Simulation summary

* chalcopyrite AgInTe2, +0.5% biaxial strain in the (100) plane: HSE lattice constant c 12.89 Å, density 5.782 g/cm³, mean distance to the nearest neighbour 2.814 Å, shortest distance from Te to its first shell of neighbours 2.813 Å, longest distance from Te to its first shell of neighbours 2.816 Å, strain normal to the (100) plane -0.641 %; vs expt.: unstrained AgInTe2 (chalcopyrite, I-42d): a = 6.43, c = 12.64 Å (polycrystal, X-ray powder diffraction), density = 6.08 g/cm³
* BaPd2Ga [R-3m], -0.5% biaxial strain in the (0001) plane: r²SCAN (remark: doubtful) lattice constant c 16.84 Å, shortest distance from Ba to its first shell of neighbours 3.317 Å
* LaLiCu2Ni2 [P-3m1, no. 164], +1% biaxial strain in the (10-10) plane: r²SCAN lattice constant c 6.707 Å, density 6.818 g/cm³, mean distance to the nearest neighbour 2.502 Å, shortest distance from La to its first shell of neighbours 2.978 Å, longest distance from La to its first shell of neighbours 3.354 Å, strain normal to the (10-10) plane -1.036 %
* Hf3PdNi2 [P4/mmm, no. 123]: r²SCAN (remark: doubtful) lattice constant c 9.776 Å
* Pt3NiS8 [R-3m, no. 166], +0.8% biaxial strain in the (10-10) plane: HSE06+D3 lattice constant c 16.76 Å, density 6.412 g/cm³, mean distance to the nearest neighbour 2.305 Å, shortest distance from S to its first shell of neighbours 2.264 Å, longest distance from S to its first shell of neighbours 2.369 Å, strain normal to the (10-10) plane -0.279 %
* Mg2Hg2ZnTe5 [I-4m2, no. 119]: GGA-PBEsol (remark: doubtful) lattice constant c 31.94 Å
* Cs3Ag2I [P4/mmm, no. 123], -1.5% uniaxial strain along [100]: HSE lattice constant c 13.90 Å, density 4.231 g/cm³, mean distance to the nearest neighbour 3.960 Å, shortest distance from Ag to its first shell of neighbours 3.947 Å, longest distance from Ag to its first shell of neighbours 4.688 Å, mean transverse strain 0.259 %
* LaSn2BiO6 [R-3, no. 148], +1.5% uniaxial strain along [11-20]: r²SCAN lattice constant c 13.99 Å, density 6.757 g/cm³, mean distance to the nearest neighbour 2.171 Å, shortest distance from Sn to its first shell of neighbours 2.219 Å, longest distance from Sn to its first shell of neighbours 2.254 Å, mean transverse strain -0.541 %